Relaxed structures from a DFT study of an adlayer of Cp on Al-terminated NiAl(100)

They can include metastable forms and reference structures, such as a clean host or a free molecule. Learned potentials proposed many of the starting structures, and made any amorphous part.

A slab (Al72C15H15Ni54), relaxed in rev-vdW-DF2 with the first 72 atoms held:
156
Lattice="12.2214 0 0 0 12.2214 0 0 0 27.5" pbc="T T F"
Al 2.037 0 6
Al 6.111 0 6
Al 10.184 0 6
Al 0 2.037 6
Al 4.074 2.037 6
Al 8.148 2.037 6
Al 2.037 4.074 6
Al 6.111 4.074 6
Al 10.184 4.074 6
Al 0 6.111 6
Al 4.074 6.111 6
Al 8.148 6.111 6
Al 2.037 8.148 6
Al 6.111 8.148 6
Al 10.184 8.148 6
Al 0 10.184 6
Al 4.074 10.184 6
Al 8.148 10.184 6
Ni 0 0 7.44
Ni 4.074 0 7.44
Ni 8.148 0 7.44
Ni 2.037 2.037 7.44
Ni 6.111 2.037 7.44
Ni 10.184 2.037 7.44
Ni 0 4.074 7.44
Ni 4.074 4.074 7.44
Ni 8.148 4.074 7.44
Ni 2.037 6.111 7.44
Ni 6.111 6.111 7.44
Ni 10.184 6.111 7.44
Ni 0 8.148 7.44
Ni 4.074 8.148 7.44
Ni 8.148 8.148 7.44
Ni 2.037 10.184 7.44
Ni 6.111 10.184 7.44
Ni 10.184 10.184 7.44
Al 2.037 0 8.881
Al 6.111 0 8.881
Al 10.184 0 8.881
Al 0 2.037 8.881
Al 4.074 2.037 8.881
Al 8.148 2.037 8.881
Al 2.037 4.074 8.881
Al 6.111 4.074 8.881
Al 10.184 4.074 8.881
Al 0 6.111 8.881
Al 4.074 6.111 8.881
Al 8.148 6.111 8.881
Al 2.037 8.148 8.881
Al 6.111 8.148 8.881
Al 10.184 8.148 8.881
Al 0 10.184 8.881
Al 4.074 10.184 8.881
Al 8.148 10.184 8.881
Ni 0 0 10.321
Ni 4.074 0 10.321
Ni 8.148 0 10.321
Ni 2.037 2.037 10.321
Ni 6.111 2.037 10.321
Ni 10.184 2.037 10.321
Ni 0 4.074 10.321
Ni 4.074 4.074 10.321
Ni 8.148 4.074 10.321
Ni 2.037 6.111 10.321
Ni 6.111 6.111 10.321
Ni 10.184 6.111 10.321
Ni 0 8.148 10.321
Ni 4.074 8.148 10.321
Ni 8.148 8.148 10.321
Ni 2.037 10.184 10.321
Ni 6.111 10.184 10.321
Ni 10.184 10.184 10.321
Al 4.073 6.126 11.745
Al 6.096 12.219 11.746
Al 2.026 0.019 11.754
Al 4.074 2.034 11.771
Al 8.143 2.047 11.756
Al 12.216 2.038 11.768
Al 2.031 4.084 11.758
Al 6.126 4.066 11.753
Al 10.188 4.059 11.762
Al 0.006 6.118 11.756
Al 8.14 6.109 11.763
Al 2.042 8.141 11.761
Al 6.114 8.139 11.769
Al 10.195 8.148 11.752
Al 4.086 10.182 11.772
Al 8.151 10.171 11.759
Al 12.211 10.185 11.752
Al 10.188 12.218 11.763
Ni 4.075 4.097 13.142
Ni 10.171 6.084 13.141
Ni 2.03 10.199 13.149
Ni 8.137 12.209 13.133
Ni 6.117 2.048 13.213
Ni 10.138 2.014 13.203
Ni 2.053 2.079 13.237
Ni 0.034 4.107 13.226
Ni 6.104 6.048 13.209
Ni 0.048 8.177 13.19
Ni 4.037 8.157 13.238
Ni 8.185 8.167 13.228
Ni 10.184 10.19 13.248
Ni 12.194 12.176 13.25
Ni 8.154 4.066 13.298
Ni 2.044 6.114 13.274
Ni 6.134 10.186 13.262
Ni 4.045 12.214 13.265
Al 12.187 2.04 14.539
Al 6.122 8.098 14.544
Al 2.002 0.02 14.577
Al 6.122 0.02 14.556
Al 8.151 2.013 14.639
Al 6.104 4.053 14.642
Al 10.225 4.073 14.596
Al 4.095 6.115 14.58
Al 8.166 6.133 14.602
Al 12.179 6.149 14.578
Al 10.232 8.1 14.553
Al 12.21 10.154 14.645
Al 10.171 0.01 14.679
Al 4.083 2.05 14.664
Al 2.036 4.078 14.659
Al 2.025 8.147 14.692
Al 4.08 10.167 14.651
Al 8.171 10.176 14.653
C 8.246 1.22 16.533
C 4.074 2.985 16.491
C 2.839 3.954 16.545
C 2.029 9.105 16.501
C 3.259 10.084 16.539
C 9.231 12.217 16.499
C 5.33 3.928 16.55
C 0.771 10.038 16.559
C 8.306 10.955 16.561
C 6.912 0.626 16.821
C 2.673 11.417 16.843
C 3.411 5.287 16.852
C 4.789 5.266 16.865
C 1.297 11.377 16.878
C 6.963 11.471 16.868
H 0.666 0.007 17.15
H 3.262 0.075 17.12
H 6.031 1.212 17.097
H 5.413 6.122 17.136
H 2.811 6.158 17.128
H 6.113 10.835 17.13
H 6.125 3.612 17.245
H 12.194 9.704 17.24
H 8.642 10.153 17.237
H 8.527 2.007 17.252
H 2.051 3.654 17.254
H 4.031 9.788 17.269
H 9.914 0.021 17.366
H 4.06 2.312 17.369
H 2.044 8.434 17.378

A slab (Al72C15H15Ni54), relaxed in rev-vdW-DF2 with the first 72 atoms held:
156
Lattice="12.2214 0 0 0 12.2214 0 0 0 27.5" pbc="T T F"
Al 2.037 0 6
Al 6.111 0 6
Al 10.184 0 6
Al 0 2.037 6
Al 4.074 2.037 6
Al 8.148 2.037 6
Al 2.037 4.074 6
Al 6.111 4.074 6
Al 10.184 4.074 6
Al 0 6.111 6
Al 4.074 6.111 6
Al 8.148 6.111 6
Al 2.037 8.148 6
Al 6.111 8.148 6
Al 10.184 8.148 6
Al 0 10.184 6
Al 4.074 10.184 6
Al 8.148 10.184 6
Ni 0 0 7.44
Ni 4.074 0 7.44
Ni 8.148 0 7.44
Ni 2.037 2.037 7.44
Ni 6.111 2.037 7.44
Ni 10.184 2.037 7.44
Ni 0 4.074 7.44
Ni 4.074 4.074 7.44
Ni 8.148 4.074 7.44
Ni 2.037 6.111 7.44
Ni 6.111 6.111 7.44
Ni 10.184 6.111 7.44
Ni 0 8.148 7.44
Ni 4.074 8.148 7.44
Ni 8.148 8.148 7.44
Ni 2.037 10.184 7.44
Ni 6.111 10.184 7.44
Ni 10.184 10.184 7.44
Al 2.037 0 8.881
Al 6.111 0 8.881
Al 10.184 0 8.881
Al 0 2.037 8.881
Al 4.074 2.037 8.881
Al 8.148 2.037 8.881
Al 2.037 4.074 8.881
Al 6.111 4.074 8.881
Al 10.184 4.074 8.881
Al 0 6.111 8.881
Al 4.074 6.111 8.881
Al 8.148 6.111 8.881
Al 2.037 8.148 8.881
Al 6.111 8.148 8.881
Al 10.184 8.148 8.881
Al 0 10.184 8.881
Al 4.074 10.184 8.881
Al 8.148 10.184 8.881
Ni 0 0 10.321
Ni 4.074 0 10.321
Ni 8.148 0 10.321
Ni 2.037 2.037 10.321
Ni 6.111 2.037 10.321
Ni 10.184 2.037 10.321
Ni 0 4.074 10.321
Ni 4.074 4.074 10.321
Ni 8.148 4.074 10.321
Ni 2.037 6.111 10.321
Ni 6.111 6.111 10.321
Ni 10.184 6.111 10.321
Ni 0 8.148 10.321
Ni 4.074 8.148 10.321
Ni 8.148 8.148 10.321
Ni 2.037 10.184 10.321
Ni 6.111 10.184 10.321
Ni 10.184 10.184 10.321
Al 8.133 2.034 11.745
Al 6.109 8.163 11.745
Al 2.025 0.001 11.752
Al 0.003 2.033 11.764
Al 4.063 2.055 11.754
Al 2.031 4.074 11.768
Al 6.111 4.072 11.77
Al 10.18 4.084 11.756
Al 0.003 6.096 11.762
Al 4.068 6.121 11.758
Al 8.162 6.103 11.754
Al 10.176 8.146 11.764
Al 2.043 8.155 11.756
Al 0.01 10.185 11.752
Al 4.079 10.178 11.761
Al 8.15 10.176 11.77
Al 6.122 12.219 11.773
Al 10.187 12.209 11.759
Ni 4.065 0.015 13.149
Ni 10.173 2.025 13.133
Ni 6.111 6.134 13.141
Ni 12.207 8.121 13.141
Ni 12.219 0.005 13.248
Ni 4.09 4.115 13.236
Ni 8.154 4.085 13.214
Ni 12.175 4.052 13.203
Ni 2.069 6.144 13.225
Ni 8.14 8.086 13.209
Ni 2.084 10.213 13.19
Ni 6.073 10.194 13.239
Ni 10.22 10.205 13.229
Ni 8.17 0.002 13.263
Ni 2.011 1.991 13.251
Ni 6.083 2.03 13.263
Ni 10.19 6.104 13.298
Ni 4.08 8.151 13.274
Al 2.002 4.077 14.539
Al 8.157 10.135 14.544
Al 4.041 2.057 14.578
Al 8.159 2.057 14.556
Al 10.188 4.05 14.638
Al 0.04 6.11 14.596
Al 8.139 6.091 14.643
Al 1.994 8.185 14.578
Al 6.131 8.152 14.58
Al 10.203 8.17 14.602
Al 0.046 10.137 14.552
Al 2.024 12.19 14.644
Al 12.208 2.047 14.679
Al 6.119 4.087 14.663
Al 4.072 6.114 14.657
Al 4.062 10.184 14.692
Al 6.115 12.205 14.652
Al 10.207 12.214 14.653
C 11.267 2.034 16.499
C 10.285 3.26 16.534
C 6.108 5.021 16.49
C 4.87 5.987 16.545
C 7.361 5.969 16.549
C 4.064 11.143 16.5
C 5.287 12.133 16.535
C 10.34 0.773 16.561
C 2.8 12.065 16.563
C 4.687 1.244 16.831
C 8.95 2.669 16.823
C 3.311 1.184 16.883
C 8.998 1.293 16.866
C 5.436 7.32 16.854
C 6.814 7.306 16.862
H 8.146 0.659 17.129
H 5.267 2.128 17.112
H 8.071 3.257 17.098
H 4.831 8.189 17.128
H 7.433 8.165 17.135
H 2.672 2.03 17.152
H 10.569 4.048 17.25
H 8.155 5.658 17.248
H 1.997 11.722 17.233
H 10.674 12.193 17.239
H 4.08 5.682 17.251
H 6.054 11.848 17.275
H 11.95 2.057 17.366
H 6.097 4.349 17.369
H 4.088 10.472 17.377

A slab (Al72C15H15Ni54), relaxed in rev-vdW-DF2 with the first 72 atoms held:
156
Lattice="12.2214 0 0 0 12.2214 0 0 0 27.5" pbc="T T F"
Al 2.037 0 6
Al 6.111 0 6
Al 10.184 0 6
Al 0 2.037 6
Al 4.074 2.037 6
Al 8.148 2.037 6
Al 2.037 4.074 6
Al 6.111 4.074 6
Al 10.184 4.074 6
Al 0 6.111 6
Al 4.074 6.111 6
Al 8.148 6.111 6
Al 2.037 8.148 6
Al 6.111 8.148 6
Al 10.184 8.148 6
Al 0 10.184 6
Al 4.074 10.184 6
Al 8.148 10.184 6
Ni 0 0 7.44
Ni 4.074 0 7.44
Ni 8.148 0 7.44
Ni 2.037 2.037 7.44
Ni 6.111 2.037 7.44
Ni 10.184 2.037 7.44
Ni 0 4.074 7.44
Ni 4.074 4.074 7.44
Ni 8.148 4.074 7.44
Ni 2.037 6.111 7.44
Ni 6.111 6.111 7.44
Ni 10.184 6.111 7.44
Ni 0 8.148 7.44
Ni 4.074 8.148 7.44
Ni 8.148 8.148 7.44
Ni 2.037 10.184 7.44
Ni 6.111 10.184 7.44
Ni 10.184 10.184 7.44
Al 2.037 0 8.881
Al 6.111 0 8.881
Al 10.184 0 8.881
Al 0 2.037 8.881
Al 4.074 2.037 8.881
Al 8.148 2.037 8.881
Al 2.037 4.074 8.881
Al 6.111 4.074 8.881
Al 10.184 4.074 8.881
Al 0 6.111 8.881
Al 4.074 6.111 8.881
Al 8.148 6.111 8.881
Al 2.037 8.148 8.881
Al 6.111 8.148 8.881
Al 10.184 8.148 8.881
Al 0 10.184 8.881
Al 4.074 10.184 8.881
Al 8.148 10.184 8.881
Ni 0 0 10.321
Ni 4.074 0 10.321
Ni 8.148 0 10.321
Ni 2.037 2.037 10.321
Ni 6.111 2.037 10.321
Ni 10.184 2.037 10.321
Ni 0 4.074 10.321
Ni 4.074 4.074 10.321
Ni 8.148 4.074 10.321
Ni 2.037 6.111 10.321
Ni 6.111 6.111 10.321
Ni 10.184 6.111 10.321
Ni 0 8.148 10.321
Ni 4.074 8.148 10.321
Ni 8.148 8.148 10.321
Ni 2.037 10.184 10.321
Ni 6.111 10.184 10.321
Ni 10.184 10.184 10.321
Al 6.112 0.018 11.746
Al 2.021 4.075 11.741
Al 8.136 6.106 11.743
Al 2.042 0.007 11.755
Al 10.179 0 11.764
Al 0.01 2.04 11.756
Al 4.082 2.026 11.758
Al 8.152 2.03 11.772
Al 6.12 4.07 11.776
Al 10.185 4.059 11.759
Al 0.005 6.109 11.766
Al 4.064 6.122 11.765
Al 2.029 8.149 11.764
Al 6.111 8.146 11.766
Al 10.182 8.159 11.754
Al 0.002 10.173 11.763
Al 4.068 10.191 11.758
Al 8.163 10.18 11.754
Ni 4.055 4.074 13.148
Ni 10.175 6.098 13.134
Ni 6.109 10.21 13.136
Ni 12.21 12.204 13.146
Ni 2.086 2.06 13.2
Ni 6.083 2.054 13.242
Ni 10.219 2.053 13.234
Ni 12.206 4.085 13.248
Ni 6.088 6.101 13.236
Ni 12.174 8.129 13.206
Ni 4.085 8.168 13.229
Ni 8.16 8.157 13.203
Ni 2.067 10.216 13.216
Ni 8.148 12.168 13.213
Ni 8.165 4.078 13.264
Ni 2.022 6.076 13.252
Ni 10.192 10.181 13.298
Ni 4.082 12.219 13.273
Al 2.001 8.158 14.538
Al 1.998 0.026 14.582
Al 6.136 0 14.578
Al 10.206 0.023 14.608
Al 0.047 1.999 14.563
Al 8.155 1.994 14.556
Al 2.029 4.055 14.585
Al 4.063 6.133 14.629
Al 8.15 6.134 14.554
Al 10.185 8.125 14.637
Al 6.125 8.154 14.646
Al 0.042 10.188 14.596
Al 4.074 10.172 14.649
Al 8.139 10.161 14.637
Al 4.078 2.036 14.665
Al 6.116 4.074 14.685
Al 10.198 4.067 14.654
Al 12.215 6.124 14.686
C 4.168 2.886 16.539
C 5.159 4.107 16.492
C 11.256 6.11 16.499
C 10.266 7.331 16.527
C 6.109 9.073 16.477
C 4.87 10.033 16.54
C 7.36 10.023 16.542
C 10.336 4.844 16.562
C 4.241 5.373 16.55
C 2.836 3.493 16.829
C 8.932 6.73 16.81
C 2.902 4.87 16.879
C 8.991 5.355 16.865
C 5.431 11.364 16.855
C 6.809 11.359 16.86
H 4.821 0.007 17.132
H 1.957 2.913 17.123
H 8.142 4.716 17.124
H 2.058 5.513 17.143
H 8.047 7.31 17.086
H 7.425 12.218 17.138
H 10.674 4.043 17.237
H 4.588 6.19 17.203
H 4.078 9.722 17.239
H 8.153 9.711 17.24
H 4.445 2.132 17.295
H 10.541 8.116 17.251
H 6.098 8.384 17.342
H 5.831 4.081 17.369
H 11.93 6.143 17.374

A slab (Al72C20H20Ni54), relaxed in rev-vdW-DF2 with the first 72 atoms held:
166
Lattice="12.2214 0 0 0 12.2214 0 0 0 27.5" pbc="T T F"
Al 2.037 0 6
Al 6.111 0 6
Al 10.184 0 6
Al 0 2.037 6
Al 4.074 2.037 6
Al 8.148 2.037 6
Al 2.037 4.074 6
Al 6.111 4.074 6
Al 10.184 4.074 6
Al 0 6.111 6
Al 4.074 6.111 6
Al 8.148 6.111 6
Al 2.037 8.148 6
Al 6.111 8.148 6
Al 10.184 8.148 6
Al 0 10.184 6
Al 4.074 10.184 6
Al 8.148 10.184 6
Ni 0 0 7.44
Ni 4.074 0 7.44
Ni 8.148 0 7.44
Ni 2.037 2.037 7.44
Ni 6.111 2.037 7.44
Ni 10.184 2.037 7.44
Ni 0 4.074 7.44
Ni 4.074 4.074 7.44
Ni 8.148 4.074 7.44
Ni 2.037 6.111 7.44
Ni 6.111 6.111 7.44
Ni 10.184 6.111 7.44
Ni 0 8.148 7.44
Ni 4.074 8.148 7.44
Ni 8.148 8.148 7.44
Ni 2.037 10.184 7.44
Ni 6.111 10.184 7.44
Ni 10.184 10.184 7.44
Al 2.037 0 8.881
Al 6.111 0 8.881
Al 10.184 0 8.881
Al 0 2.037 8.881
Al 4.074 2.037 8.881
Al 8.148 2.037 8.881
Al 2.037 4.074 8.881
Al 6.111 4.074 8.881
Al 10.184 4.074 8.881
Al 0 6.111 8.881
Al 4.074 6.111 8.881
Al 8.148 6.111 8.881
Al 2.037 8.148 8.881
Al 6.111 8.148 8.881
Al 10.184 8.148 8.881
Al 0 10.184 8.881
Al 4.074 10.184 8.881
Al 8.148 10.184 8.881
Ni 0 0 10.321
Ni 4.074 0 10.321
Ni 8.148 0 10.321
Ni 2.037 2.037 10.321
Ni 6.111 2.037 10.321
Ni 10.184 2.037 10.321
Ni 0 4.074 10.321
Ni 4.074 4.074 10.321
Ni 8.148 4.074 10.321
Ni 2.037 6.111 10.321
Ni 6.111 6.111 10.321
Ni 10.184 6.111 10.321
Ni 0 8.148 10.321
Ni 4.074 8.148 10.321
Ni 8.148 8.148 10.321
Ni 2.037 10.184 10.321
Ni 6.111 10.184 10.321
Ni 10.184 10.184 10.321
Al 2.033 0.004 11.745
Al 0.007 2.032 11.742
Al 6.126 4.075 11.731
Al 10.191 4.091 11.741
Al 4.077 6.114 11.745
Al 6.103 8.142 11.741
Al 8.141 10.201 11.741
Al 12.206 10.186 11.731
Al 4.078 2.023 11.751
Al 8.14 2.039 11.757
Al 2.032 4.074 11.757
Al 8.144 6.108 11.755
Al 12.217 6.108 11.758
Al 2.031 8.134 11.751
Al 10.191 8.15 11.757
Al 4.078 10.185 11.757
Al 6.114 12.218 11.757
Al 10.188 12.219 11.755
Ni 10.186 2.059 13.13
Ni 4.084 4.058 13.117
Ni 8.144 8.169 13.13
Ni 2.026 10.169 13.117
Ni 8.193 0.022 13.213
Ni 12.216 0.004 13.187
Ni 2.042 2.041 13.223
Ni 6.115 2.068 13.228
Ni 0.017 4.022 13.221
Ni 2.07 6.102 13.203
Ni 6.116 6.113 13.185
Ni 10.139 6.134 13.214
Ni 4.067 8.151 13.223
Ni 12.214 8.18 13.228
Ni 6.094 10.131 13.221
Ni 4.04 12.213 13.202
Ni 8.17 4.072 13.253
Ni 10.162 10.184 13.252
Al 6.095 4.1 14.542
Al 0.001 6.099 14.507
Al 0.014 10.211 14.542
Al 6.108 12.209 14.506
Al 0.004 2.006 14.605
Al 4.073 2.021 14.615
Al 8.15 2.023 14.634
Al 10.216 4.087 14.561
Al 4.08 6.094 14.601
Al 2.035 8.132 14.616
Al 6.104 8.114 14.602
Al 10.18 8.136 14.638
Al 8.116 10.197 14.562
Al 2.03 12.205 14.6
Al 10.202 0.015 14.651
Al 2.047 4.084 14.655
Al 8.13 6.125 14.651
Al 4.063 10.194 14.655
C 10.202 0.953 16.475
C 8.975 1.937 16.519
C 11.466 1.883 16.532
C 3.904 2.803 16.53
C 2.987 4.07 16.469
C 3.98 5.29 16.498
C 8.127 7.064 16.475
C 6.855 7.979 16.536
C 9.345 8.061 16.517
C 2.199 8.917 16.529
C 3.122 10.18 16.47
C 2.135 11.404 16.499
C 5.246 3.308 16.844
C 9.568 3.269 16.818
C 5.312 4.685 16.788
C 0.858 9.43 16.841
C 8.733 9.391 16.807
C 0.801 10.807 16.791
C 10.945 3.222 16.852
C 7.357 9.32 16.858
H 6.092 2.666 17.106
H 11.58 4.072 17.119
H 8.984 4.151 17.099
H 6.195 5.263 17.073
H 0.009 8.792 17.104
H 6.71 10.162 17.122
H 9.305 10.279 17.094
H 12.142 11.39 17.073
H 0.048 1.555 17.212
H 3.561 1.996 17.197
H 3.706 6.072 17.227
H 6.046 7.64 17.203
H 2.538 8.112 17.2
H 2.413 12.188 17.224
H 8.209 1.645 17.258
H 2.311 4.1 17.342
H 10.105 7.784 17.267
H 3.798 10.207 17.343
H 10.178 0.286 17.357
H 8.161 6.397 17.357

A slab (Al72C20H20Ni54), relaxed in rev-vdW-DF2 with the first 72 atoms held:
166
Lattice="12.2214 0 0 0 12.2214 0 0 0 27.5" pbc="T T F"
Al 2.037 0 6
Al 6.111 0 6
Al 10.184 0 6
Al 0 2.037 6
Al 4.074 2.037 6
Al 8.148 2.037 6
Al 2.037 4.074 6
Al 6.111 4.074 6
Al 10.184 4.074 6
Al 0 6.111 6
Al 4.074 6.111 6
Al 8.148 6.111 6
Al 2.037 8.148 6
Al 6.111 8.148 6
Al 10.184 8.148 6
Al 0 10.184 6
Al 4.074 10.184 6
Al 8.148 10.184 6
Ni 0 0 7.44
Ni 4.074 0 7.44
Ni 8.148 0 7.44
Ni 2.037 2.037 7.44
Ni 6.111 2.037 7.44
Ni 10.184 2.037 7.44
Ni 0 4.074 7.44
Ni 4.074 4.074 7.44
Ni 8.148 4.074 7.44
Ni 2.037 6.111 7.44
Ni 6.111 6.111 7.44
Ni 10.184 6.111 7.44
Ni 0 8.148 7.44
Ni 4.074 8.148 7.44
Ni 8.148 8.148 7.44
Ni 2.037 10.184 7.44
Ni 6.111 10.184 7.44
Ni 10.184 10.184 7.44
Al 2.037 0 8.881
Al 6.111 0 8.881
Al 10.184 0 8.881
Al 0 2.037 8.881
Al 4.074 2.037 8.881
Al 8.148 2.037 8.881
Al 2.037 4.074 8.881
Al 6.111 4.074 8.881
Al 10.184 4.074 8.881
Al 0 6.111 8.881
Al 4.074 6.111 8.881
Al 8.148 6.111 8.881
Al 2.037 8.148 8.881
Al 6.111 8.148 8.881
Al 10.184 8.148 8.881
Al 0 10.184 8.881
Al 4.074 10.184 8.881
Al 8.148 10.184 8.881
Ni 0 0 10.321
Ni 4.074 0 10.321
Ni 8.148 0 10.321
Ni 2.037 2.037 10.321
Ni 6.111 2.037 10.321
Ni 10.184 2.037 10.321
Ni 0 4.074 10.321
Ni 4.074 4.074 10.321
Ni 8.148 4.074 10.321
Ni 2.037 6.111 10.321
Ni 6.111 6.111 10.321
Ni 10.184 6.111 10.321
Ni 0 8.148 10.321
Ni 4.074 8.148 10.321
Ni 8.148 8.148 10.321
Ni 2.037 10.184 10.321
Ni 6.111 10.184 10.321
Ni 10.184 10.184 10.321
Al 2.04 0.004 11.745
Al 4.069 2.029 11.741
Al 0.001 2.053 11.731
Al 6.128 4.067 11.742
Al 0.017 6.117 11.742
Al 6.112 8.132 11.731
Al 10.179 8.155 11.741
Al 8.15 10.181 11.745
Al 6.111 0.004 11.758
Al 10.17 0.005 11.751
Al 8.145 2.041 11.758
Al 2.034 4.071 11.755
Al 10.187 4.067 11.758
Al 4.076 6.117 11.758
Al 8.145 6.114 11.755
Al 2.034 8.144 11.758
Al 0 10.18 11.757
Al 4.059 10.179 11.751
Ni 12.204 0.011 13.117
Ni 4.096 4.07 13.13
Ni 10.206 6.114 13.13
Ni 6.094 10.173 13.117
Ni 2.039 2.042 13.185
Ni 6.057 2.021 13.222
Ni 10.216 2.043 13.229
Ni 8.17 4.119 13.214
Ni 2.06 6.065 13.214
Ni 4.105 8.141 13.229
Ni 8.15 8.142 13.185
Ni 12.168 8.165 13.222
Ni 2.027 10.218 13.203
Ni 10.187 10.191 13.223
Ni 4.076 12.215 13.223
Ni 8.138 12.188 13.203
Ni -0.001 4.097 13.252
Ni 6.11 6.088 13.252
Al 0.026 2.023 14.542
Al 8.135 2.035 14.507
Al 2.025 8.149 14.507
Al 6.137 8.162 14.542
Al 2.019 0.008 14.602
Al 10.167 0 14.614
Al 4.039 2.03 14.602
Al 6.124 4.043 14.562
Al 10.172 4.078 14.638
Al 0.013 6.142 14.562
Al 4.062 6.106 14.638
Al 10.15 8.154 14.602
Al 4.056 10.184 14.614
Al 8.129 10.176 14.601
Al 2.051 4.056 14.651
Al 8.162 6.129 14.651
Al 0.009 10.195 14.655
Al 6.12 12.211 14.655
C 3.9 2.778 16.538
C 2.989 4.052 16.475
C 10.097 4.914 16.517
C 3.99 5.268 16.515
C 9.099 6.131 16.475
C 10.014 7.404 16.536
C 7.321 10.272 16.497
C 4.835 10.357 16.532
C 12.215 11.137 16.47
C 6.105 11.269 16.469
C 10.945 12.048 16.532
C 1.21 12.135 16.497
C 0.598 1.244 16.784
C 11.443 1.17 16.847
C 5.32 4.651 16.803
C 11.426 5.526 16.808
C 6.711 8.941 16.785
C 5.334 9.014 16.847
C 5.242 3.275 16.861
C 11.355 6.902 16.859
H 10.796 2.012 17.109
H 1.171 2.13 17.071
H 6.082 2.625 17.125
H 0.092 4.954 17.095
H 6.209 5.22 17.092
H 12.197 7.549 17.124
H 7.284 8.056 17.071
H 4.688 8.171 17.109
H 3.557 1.968 17.201
H 9.673 8.212 17.204
H 8.101 10.541 17.229
H 4.027 10.705 17.194
H 10.137 11.699 17.193
H 1.99 11.866 17.23
H 9.819 4.153 17.267
H 3.717 6.026 17.269
H 0.028 10.46 17.342
H 6.138 11.945 17.342
H 2.321 4.089 17.357
H 8.431 6.098 17.357

A slab (Al72C20H20Ni54), relaxed in rev-vdW-DF2 with the first 72 atoms held:
166
Lattice="12.2214 0 0 0 12.2214 0 0 0 27.5" pbc="T T F"
Al 2.037 0 6
Al 6.111 0 6
Al 10.184 0 6
Al 0 2.037 6
Al 4.074 2.037 6
Al 8.148 2.037 6
Al 2.037 4.074 6
Al 6.111 4.074 6
Al 10.184 4.074 6
Al 0 6.111 6
Al 4.074 6.111 6
Al 8.148 6.111 6
Al 2.037 8.148 6
Al 6.111 8.148 6
Al 10.184 8.148 6
Al 0 10.184 6
Al 4.074 10.184 6
Al 8.148 10.184 6
Ni 0 0 7.44
Ni 4.074 0 7.44
Ni 8.148 0 7.44
Ni 2.037 2.037 7.44
Ni 6.111 2.037 7.44
Ni 10.184 2.037 7.44
Ni 0 4.074 7.44
Ni 4.074 4.074 7.44
Ni 8.148 4.074 7.44
Ni 2.037 6.111 7.44
Ni 6.111 6.111 7.44
Ni 10.184 6.111 7.44
Ni 0 8.148 7.44
Ni 4.074 8.148 7.44
Ni 8.148 8.148 7.44
Ni 2.037 10.184 7.44
Ni 6.111 10.184 7.44
Ni 10.184 10.184 7.44
Al 2.037 0 8.881
Al 6.111 0 8.881
Al 10.184 0 8.881
Al 0 2.037 8.881
Al 4.074 2.037 8.881
Al 8.148 2.037 8.881
Al 2.037 4.074 8.881
Al 6.111 4.074 8.881
Al 10.184 4.074 8.881
Al 0 6.111 8.881
Al 4.074 6.111 8.881
Al 8.148 6.111 8.881
Al 2.037 8.148 8.881
Al 6.111 8.148 8.881
Al 10.184 8.148 8.881
Al 0 10.184 8.881
Al 4.074 10.184 8.881
Al 8.148 10.184 8.881
Ni 0 0 10.321
Ni 4.074 0 10.321
Ni 8.148 0 10.321
Ni 2.037 2.037 10.321
Ni 6.111 2.037 10.321
Ni 10.184 2.037 10.321
Ni 0 4.074 10.321
Ni 4.074 4.074 10.321
Ni 8.148 4.074 10.321
Ni 2.037 6.111 10.321
Ni 6.111 6.111 10.321
Ni 10.184 6.111 10.321
Ni 0 8.148 10.321
Ni 4.074 8.148 10.321
Ni 8.148 8.148 10.321
Ni 2.037 10.184 10.321
Ni 6.111 10.184 10.321
Ni 10.184 10.184 10.321
Al 2.041 0.002 11.748
Al 0.003 2.049 11.73
Al 4.07 2.026 11.743
Al 6.13 4.067 11.74
Al 8.144 6.113 11.748
Al 6.114 8.137 11.743
Al 10.182 8.16 11.73
Al 4.055 10.178 11.74
Al 6.111 0.005 11.753
Al 10.171 0.005 11.751
Al 8.148 2.037 11.758
Al 2.036 4.069 11.752
Al 10.188 4.068 11.761
Al 0.014 6.116 11.751
Al 4.073 6.116 11.753
Al 2.037 8.148 11.758
Al 8.149 10.18 11.752
Al 12.218 10.178 11.761
Ni 12.203 0.012 13.124
Ni 4.098 4.071 13.123
Ni 10.202 6.123 13.125
Ni 6.087 10.182 13.122
Ni 2.041 2.032 13.181
Ni 6.066 2.019 13.223
Ni 10.229 2.042 13.231
Ni 8.175 4.114 13.209
Ni 12.22 4.089 13.229
Ni 2.043 6.07 13.206
Ni 6.109 6.1 13.247
Ni 4.118 8.129 13.223
Ni 8.144 8.143 13.182
Ni 12.177 8.152 13.23
Ni 2.009 10.225 13.209
Ni 10.186 10.2 13.228
Ni 4.076 12.21 13.246
Ni 8.141 12.181 13.206
Al 0.034 2.033 14.55
Al 8.147 2.04 14.506
Al 10.151 8.144 14.549
Al 2.038 8.151 14.506
Al 2.018 0.006 14.618
Al 10.165 0.006 14.613
Al 4.04 2.042 14.602
Al 6.122 4.048 14.555
Al 2.049 4.054 14.637
Al 0.019 6.117 14.614
Al 4.052 6.098 14.623
Al 8.167 6.117 14.618
Al 6.143 8.153 14.603
Al 4.062 10.159 14.555
Al 8.135 10.165 14.637
Al 6.133 12.209 14.623
Al 10.184 4.077 14.666
Al 0.001 10.188 14.666
C 3.901 2.797 16.531
C 2.974 4.063 16.466
C 10.202 5.033 16.476
C 3.961 5.288 16.514
C 9.005 6.061 16.495
C 6.28 8.91 16.53
C 7.21 10.174 16.466
C 12.203 11.144 16.476
C 6.227 11.401 16.514
C 1.177 12.173 16.494
C 11.487 5.917 16.553
C 10.918 12.025 16.553
C 0.523 1.283 16.749
C 5.29 4.693 16.813
C 9.656 7.391 16.753
C 4.94 9.434 16.849
C 4.897 10.811 16.815
C 11.372 1.151 16.864
C 5.241 3.316 16.851
C 11.029 7.264 16.864
H 10.7 1.975 17.124
H 1.069 2.178 17.059
H 6.091 2.682 17.121
H 6.169 5.28 17.093
H 11.7 8.089 17.124
H 9.109 8.286 17.061
H 4.088 8.803 17.119
H 4.019 11.4 17.094
H 3.566 2 17.214
H 0.091 5.543 17.177
H 3.674 6.064 17.243
H 6.612 8.114 17.216
H 10.091 11.65 17.175
H 6.517 12.178 17.241
H 2.293 4.091 17.336
H 8.259 5.826 17.274
H 7.891 10.2 17.337
H 1.922 11.941 17.275
H 10.144 4.363 17.352
H 0.041 10.474 17.352
